Calculated properties

Within PBEsol on HSE06 geometries, a C-for-Si substitution neighboring a vacancy on the O sublattice (CSi–VO) in α-quartz silicon dioxide (charge +1, spin 1/2, about C1 symmetry, nucleus: O with 1 C at 1.28 Å and 1 Si at 1.71 Å, 3.62 Å from the atom with the most spin) (remark: this charge is never the stable one) is found to have a ¹⁷O isotropic hyperfine coupling constant of -6.84 MHz, an anisotropic part b of the ¹⁷O hyperfine interaction (A∥ = a<sub>iso</sub> + 2b) of -1.14 MHz, an e²qQ/h for ¹⁷O of -8.63 MHz and a Voronoi spin population of the atom of 0.017 electrons.

rhenium at the Σ5 (310)[001] symmetric tilt grain boundary in bcc molybdenum (segregation site: most compressed Mo, boundary area per solute atom = 0.78 nm²) was studied in DFT (r2SCAN) (remark: this method missed its lab check), where its E<sub>seg</sub> vs. substitutional solute in bulk Mo (E<sub>seg</sub> < 0: segregation favored) equals -0.03 eV.

Within DFT-LDA, an antiparallel bilayer of H-WTe2 on H-MoTe2 in AbA CbC stacking (site order bottom to top, uppercase = anion, coherently strained layers) (remark: not checked against measurements) is found to have a relative energy with respect to AbA BaB stacking of 63.78 meV per unit cell, a spacing of the atomic planes bounding the van der Waals gap of 3.579 Å, a change in electrostatic potential from the bottom vacuum to the top vacuum of 42.1 mV, an ω<sub>shear</sub> (rigid layers) of 8.0 cm⁻¹ and an interlayer breathing mode of rigid layers of 19.3 cm⁻¹.

Within PBE0-D3(BJ), the gas-phase reaction Sn(OH)3 → Sn(OH)2 + OH is found to have a reactant Sn-O distance to the leaving group of 1.972 Å, a total Wiberg-Mayer bond index to the leaving ligand of 0.80, a reciprocal of the compliance constant of the bond that breaks of 283 N/m, a net charge on the dissociating ligand in the undissociated reactant from Bader analysis of -0.60 e and a D<sub>e</sub> (frozen fragment geometries) of 208 kJ/mol.

An In atom (bonded to 6 O at 2.07 to 2.40 Å) in a-In<sub>2</sub>O<sub>3</sub> (defect-free, melt-quenched sample 2) was studied in r2SCAN with semicore states (remark: such values missed their lab check, which had only other elements; a learned potential made the glass; the sign means little, as η is near 1), where its C_Q(¹¹⁵In) equals 175 MHz.

Within r2SCAN+rVV10 on rescaled rev-vdW-DF2 geometries, outward hopping of N atoms at the NiSi(111) surface with Ni/Si termination (axes b < a < c, 1.3 N atoms/nm², from its most stable site 2.15 to 4.3 Å deep to that up to 2.15 Å deep) (remark: not checked against measurements; a whole plane shifted sideways, so it may depend on the slab's size) is found to have an overall energy barrier without zero-point correction of 1.08 eV.

An ordered monolayer of the phosphonic acid C4H11O3P (R-PO(OH)2 → RPO3H* + H*, R = butyl, H* on a surface anion) on pristine (001) facet of monoclinic-phase HfO<sub>2</sub> was studied in BEEF-vdW on rev-vdW-DF2 geometries (remark: not checked against measurements; a small difference, which magnifies errors; at one density or more, includes a rearrangement of the surface; at one density or more, protons moved, so the layer isn't quite the equation's product), where its differential reaction energy per molecule from 2.53 to 3.79 molecules/nm² (negative = favorable) equals -2.2 eV.

Within DFT (r2SCAN), an O vacancy holding one H in amorphous In-Ga oxide (In:Ga = 1:1) (mean over sites) (remark: a learned potential made the glass; not checked against measurements; the RPA puts such levels lower in energy; some of its traps are shallow in r2SCAN, and may ionise in a larger cell) is found to have a (+/−) level's depth below the conduction band minimum of -0.91 eV and a position of the +1/-1 charge-state transition below the conduction band bottom, once each charge state has taken any downhill hop of -1.02 eV.

Within RPBE//rev-vdW-DF2, the reaction AlH(N(CH3)2)2* → Al(N(CH3)2)2* + H* on Al-terminated Al3Ta(110) (remark: this method puts whole depositions too far uphill) is found to have an energy of reaction with all species adsorbed separately of 0.70 eV.

Within HSE06 (partly with r2SCAN force constants) + T-matrix and Boltzmann transport, a substitutional Rh atom (RhGe) in germanium-I ([defect] = 1×10²⁰ cm⁻³, q = -1, ignoring scattering from mobile carriers) (remark: the same calculation in r2SCAN missed its lab check on dopants that give free carriers; rough, as its electronic state depends on the k-points; rough, as an atom is too loosely held to be harmonic; the force constants are rough) is found to have a decrease in the lattice contribution to the thermal conductivity at 300 K of 69 % and a 300 K thermal resistivity rise due to defects of 33 m K/kW.

Interstitial Ni in zinc-blende GaAs [F-43m] (net spin 1 μB at charge +1 and 0 μB at charge 0, in a metastable form at charge 0) was studied in HISS (remark: this method missed its lab check), where its (+/0) level relative to the valence band maximum equals 1.00 eV and its (+/0) level's depth below the conduction band minimum equals 0.72 eV.

Within hybrid DFT (HSE06), O-site F in amorphous In-Zn mixed oxide ([In]:[Zn] = 5:1) (relative to half a molecule each of F<sub>2</sub> and O<sub>2</sub>, electron chemical potential at the CBM, O site with original nearest neighbours Zn at 1.86, 1.98 Å and In at 2.04 Å) (remark: a learned potential made the glass; not checked against measurements; one site in one model; the ion has left its site, so it's more like an interstitial near a neutral vacancy; includes a lasting rearrangement of the glass) is found to have a formation energy of the defect in the -1 charge state of -0.27 eV.